With PET-OMAD-S (machine-learned potential), we obtain for Ba$_4$CaAg intermetallic (#123) a bulk elastic modulus of 12 GPa.
With r2SCAN meta-GGA, we obtain for Rb$_2$AsOF$_5$ (#107) a bulk elastic modulus of 21 GPa.
Calculations on ordered MgSn$_{0.5}$Si$_{0.5}$As$_2$ (#82) with PET-OMAD-S (machine-learned potential) yield a bulk elastic modulus of 54 GPa.
With PET-MAD-S 1.6 (machine-learned potential), we obtain for Cu3AgHg2Sn2Te8 (C2) a bulk elastic modulus of 46 GPa.
With PET-OMat-S (machine-learned potential), we obtain for rubidium scandium telluride (RbScTe$_2$) (#166) a bulk elastic modulus of 29 GPa.
Calculations on TaAu$_5$ intermetallic (#189) with DFT (PBEsol) yield a bulk elastic modulus of 197 GPa.
Calculations on ordered In$_{0.8}$Ga$_{0.2}$As$_{0.6}$Sb$_{0.4}$ (#160) with MACE-MPA-0 (machine-learned potential) yield a bulk elastic modulus of 46 GPa.
With DFT (PBEsol), we obtain for La$_3$Rh$_2$Ga$_3$ intermetallic (#189) a bulk elastic modulus of 63 GPa.
Calculations on Ti2N2O (Cmc21) with DFT (PBEsol) yield a bulk elastic modulus of 103 GPa.
Calculations on ordered Al$_{0.75}$In$_{0.25}$As$_{0.25}$Sb$_{0.75}$ (#8) with MACE-MPA-0 (machine-learned potential) yield a bulk elastic modulus of 51 GPa.
Calculations on Fe$_8$Co intermetallic (#139) with DFT (PBEsol) yield a bulk elastic modulus of 210 GPa.
Calculations on MgZnVO4 (Imma) with MACE-MPA-0 (machine-learned potential) yield a bulk elastic modulus of 155 GPa.
Calculations on MnRh$_3$Pt intermetallic (#11) with PET-OMat-S (machine-learned potential) (remark: not the ground state) yield a bulk elastic modulus of 176 GPa.
Calculations on scandium telluride (Sc$_2$Te$_3$) (#148) with SevenNet-l3i5 (machine-learned potential) yield a bulk elastic modulus of 29 GPa.
With PET-MAD-S 1.6 (machine-learned potential), we obtain for Ti$_2$PtPdGa$_2$ intermetallic (#187) a bulk elastic modulus of 149 GPa.
Calculations on Al3 Bi1 O6 (C2, #5) with DFT (PBEsol) yield a bulk elastic modulus of 71 GPa.
Calculations on PbSn$_2$Se$_2$Te (#156) with PET-OMat-S (machine-learned potential) yield a bulk elastic modulus of 31 GPa.
With MACE-MPA-0 (machine-learned potential), we obtain for Fe2Ni5 (C2/c) a bulk elastic modulus of 192 GPa.
Calculations on Y5AgSe2S2 (C2/m) with PET-MAD-S 1.6 (machine-learned potential) yield a bulk elastic modulus of 77 GPa.
Calculations on Al$_2$Mo$_3$W$_2$ intermetallic (#166) with PET-OMat-S (machine-learned potential) yield a bulk elastic modulus of 201 GPa.
With r2SCAN meta-GGA, we obtain for Ga$_2$AlAsTeS$_2$ (#8) a bulk elastic modulus of 48 GPa.
With PET-MAD-S 1.6 (machine-learned potential), we obtain for La$_3$Al$_3$Ga intermetallic (#44) (remark: doubtful: it relaxed to a cell whose proportions differ from the given one's by over 8%) a bulk elastic modulus of 48 GPa.
With r2SCAN meta-GGA, we obtain for Y$_2$Co$_2$In intermetallic (#15) a bulk elastic modulus of 57 GPa.
Calculations on MnCoGa intermetallic (#107) with r2SCAN meta-GGA yield a bulk elastic modulus of 156 GPa.
With MACE-MPA-0 (machine-learned potential), we obtain for NiAgCu$_4$ intermetallic (#164) a bulk elastic modulus of 128 GPa.
With r2SCAN meta-GGA, we obtain for lanthanum scandium oxide (La$_3$ScO$_6$) (#146) a bulk elastic modulus of 119 GPa.
With MEAM (force field), we obtain for Co$_6$Cu intermetallic (#12) a bulk elastic modulus of 190 GPa.
With DFT (PBEsol), we obtain for magnesium yttrium nickel silicide (MgYNi$_2$Si$_2$) (#164) a bulk elastic modulus of 121 GPa.
With PET-OMAD-S+D3(BJ) (machine-learned potential), we obtain for Cu$_2$ZnSiS$_3$Te (#8) a bulk elastic modulus of 83 GPa.
Calculations on hafnium niobium molybdenum carbide (HfNb$_2$MoC$_4$) (#12) with MACE-MPA-0 (machine-learned potential) yield a bulk elastic modulus of 326 GPa.
With MACE-MPA-0 (machine-learned potential), we obtain for ordered YAgTe$_{0.25}$Se$_{1.75}$ (#156) a bulk elastic modulus of 58 GPa.
Calculations on K$_2$YO$_6$I (#225) with DFT (PBEsol) yield a bulk elastic modulus of 124 GPa.